DFT results

With rev-vdW-DF2, we obtain for interstitial C at the coincidence interface of Al3Sc(111) with two sheets of graphene (one solute atom per 0.87 nm², matched at 3:16 surface cells, rotated by 30°, graphene strained by 1.8% and 1.8%) (remark: not checked against measurements; an idealized interface, with no sites tried inside the graphene) a segregation energy from an interstitial site in bulk Al3Sc (negative if bound) (most stable site) of -0.61 eV.
With r2SCAN, we obtain for an interstitial H atom at the TiN(111)/Al₃Sc(111) coincidence interface with Ti termination on the TiN side (preferred interstitial site, one solute in every 0.87 nm², 1:4 surface cells coincident, 0° twist, TiN lattice strained by -3.4% and -3.4%) (remark: not checked against measurements; an idealized interface, with no sites tried inside the TiN) a segregation energy from an interstitial site in bulk Al3Sc (negative if bound) of -1.42 eV.
With r2SCAN, we obtain for N in an interstitial site at the Al₃Sc(111)–Ru(0001) coincidence boundary (lowest-energy interstitial configuration, solute areal density 1/(0.87 nm²), 3-to-13 surface-cell match at 16.1° rotation, Ru strained 2.7% and 2.7% to fit) (remark: not checked against measurements; an idealized interface, with no sites tried inside the Ru) a segregation energy from an interstitial site in bulk Al3Sc (negative if bound) of -0.69 eV.
Calculations on interstitial O at the coincidence interface of Al3Sc(111) with Ta-terminated WC-type TaN(0001) (one solute atom per 0.87 nm², matched at 1:4 surface cells, rotated by 0°, TaN strained by -1.6% and -1.6%) with r2SCAN (remark: not checked against measurements; an idealized interface, with no sites tried inside the TaN) yield a segregation energy from an interstitial site in bulk Al3Sc (negative if bound) (most stable site) of -0.21 eV.